SnCl2 (space group C2/m) / r2SCAN+rVV10 / shortest Cl–neighbor distance in the first coordination shell 2.630 Å / maximum distance from Cl to its first-shell neighbors 2.909 Å